Computed values

At the PBEsol ΔSCF on r2SCAN+rVV10 geometries level, a Si atom (bonded to 3 H and N; one of 2 alike) of intact adsorbed trisilylamine on OH-terminated m-HfO2(-111) (terminal OH: 2.3 nm⁻², bridging OH: 2.3 nm⁻²) (adsorbed at a surface density of 0.76 × 10¹⁴ per cm²) (remark: not checked against measurements) shows a core-level Si 2p3/2 binding-energy shift (relative to Si bonded to 3 H and N in gaseous SiH3(NSi2H6)) of -1.67 eV.
According to optB88-vdW//rev-vdW-DF2, the bond scission of adsorbed CH3NHCH2CH2 that gives CH3NHCH2CH* and H* on nickel (111) (remark: the same calculation in rev-vdW-DF2 missed its lab check) has an activation barrier from the adsorbed reactant of 0.61 eV.
At the ωB97X-D3(BJ) level, gaseous HfCl3(Me-amd) (name: trichloro(N,N'-dimethylacetamidinato)hafnium) shows a Hirshfeld charge on the Hf atom of 0.65 e, a least positive Hirshfeld charge on one Cl atom of -0.24 e, a most positive Hirshfeld charge on one Cl atom of -0.21 e and a Hirshfeld charge on the N,N'-dimethylacetamidinato ligand of 0.02 e.
At the a collision-limit estimate on ωB97M(2)//PBE0-D3(BJ) level, the gas-phase reaction GeH2F2 → GeHF2 + H (remark: not checked against measurements) shows a log10 of an upper bound on the high-pressure rate constant in s⁻¹ (200 °C) of -21.7, a log10 of an upper bound on the high-pressure rate constant in s⁻¹ (300 °C) of -14.9 and a log10 of an upper bound on the high-pressure rate constant in s⁻¹ (400 °C) of -10.1.
According to r2SCAN+rVV10, Mo(110) + 1.2 Cl/nm² (adsorbed on the bare surface) (0.84 nm^2 surface supercell) (remark: this method missed its lab check on level shifts) has a work function of 4.60 eV and a change in work function from the unmodified surface of -0.06 eV.
According to r2SCAN+rVV10, Mg-doped tetragonal (P42/nmc) ZrO2 with Mg on 6.25% of cation sites and compensating vacancies on 3.12% of O sites (0% biaxial strain relative to the polar phase's (001) plane, lowest-energy orientation for this phase, one Zr30Mg2O62 SQS cell) (remark: the tetragonal cell is distorted, and is tetragonal only on average) has a density of 5.823 g/cm³ and an effective polar phonon frequency of 235 cm-1.
At the rev-vdW-DF2 level, splitting of chemisorbed CH3CHCH into adsorbed CH3CCH and a hydrogen adatom on Si-terminated Mo3Si(110) (remark: not checked against measurements) shows a reaction energy (each species adsorbed separately) of 0.28 eV.
According to HSE06 ΔSCF on r2SCAN+rVV10 geometries, a C atom (bonded to 3 H and C; C-C 1.47 Å) of intact adsorbed acetone on dried amorphous SiO2, with strained, exposed Si and 1.4 free OH per nm² (coverage 0.69 per nm²) (remark: not checked against measurements; one small patch, and a learned potential made the glass; the surface is metastable, as it has a lower form; at best metastable, as a reacted form is lower) has a core-level C 1s binding-energy shift (relative to C bonded to 3 H and C in gaseous acetone) of 0.71 eV.
At the HSE06-D3(BJ)//r2SCAN+rVV10 level, the reaction Fe* + AlCl3(g) → [1 Al in Fe's place]* + FeCl3(g) at a top Fe atom (originally bonded to 5 O) on clean α-Fe2O3(01-12) (1.35 nm^2 surface supercell) (remark: not checked against measurements) shows a reaction energy of the conversion of -0.81 eV.
According to r2SCAN, the molecular O2 interstitial defect in amorphous InGaO (In/Ga = 1/2) (adjacent to a void, where the charge 0 state is a triplet O2 molecule with no metal bound to either O, Fermi energy at the conduction band edge, relative to gaseous O2) (remark: a learned potential made the glass; not checked against measurements, and a related check on crystals missed; without dispersion; one site in one model) has a formation energy (charge 0) of 0.87 eV.
According to HSE06 on r2SCAN+rVV10 geometries, rock-salt AlN co-doped with 16.7 at.% Zn and 8.33 at.% V (cation basis) (unstressed, disorder represented by a single Al36Zn8V4N48 quasirandom cell) (remark: the same calculation in r2SCAN+rVV10 missed its lab check) has an energy relative to the wurtzite phase of 366.1 meV per formula unit.
According to rev-vdW-DF2, the band of the bend of SiH bonded to three Si (2 modes per cell) at the reacting site after the step GeH4(g) → GeH3* + H* (at the two atoms of one dimer (bare Si and bare Si)) on clean (2 × 1) Si(001) surface (supercell cross-section 2.4 nm²) (remark: not checked against measurements; the product may have lower forms) has an infrared intensity (per cell, field normal to the surface) of 0.3 km/mol.
At the rev-vdW-DF2//r2SCAN+rVV10 level, the reaction GeH3C4H9(g) → GeH2C4H9* + H* (dissociative adsorption) at two bonded surface atoms (bare Ge and bare Ge) on Ge(110) with H termination away from the reaction site (periodic surface cell, 1.36 nm²) (remark: not checked against measurements) shows an adsorption energy before reaction (negative if bound) of -0.52 eV and a reaction energy (from the separated reactants to the product) of -1.50 eV.
At the r2SCAN on r2SCAN+rVV10 geometries level, N_O at the 180° domain wall on (010) in polar orthorhombic Hf0.5Zr0.5O2 (space group Pca2_1) (with the tetragonal pattern kept and the polar layers in register, cations ordered in planes that alternate along c, at -2% biaxial strain across the polar axis, charge -1, defect at (0.25, 0.75, 0.25) of the non-polar parent's cell, 3-fold O site, one defect per 53 Å² of wall) (remark: not checked against measurements; the periodic cell distorts the wall's potential step; a lower state, in which the wall leaves or distant rows reverse, isn't counted; uncorrected for its images' field, which can attract the wall) shows a binding energy to the wall (positive if they attract) of 0.443 eV.
According to optB88-vdW//rev-vdW-DF2, Cl adatom overlayer on W(110) (cell cross-section 1.14 nm^2) (remark: at best metastable in rev-vdW-DF2; lies above a mixture of thinner and denser layers in rev-vdW-DF2) has a mean formation energy per adsorbate (13.2 per nm², against Cl2(g)) of -1.81 eV.
According to harmonic transition-state theory on r2SCAN+rVV10//rev-vdW-DF2, the reaction HCOOH* → HCOO* + H* on Rh(111) precovered with 1.9 (Cp) per nm² (1.57 nm² cell) (remark: the same calculation in rev-vdW-DF2 missed its lab check on clean surfaces' barriers; any barrier to entering the layer is left out; the slab's lower magnetic state isn't used) has a log10 of the reaction probability per collision from the gas (300 °C, if the layer doesn't block it) of 0.0.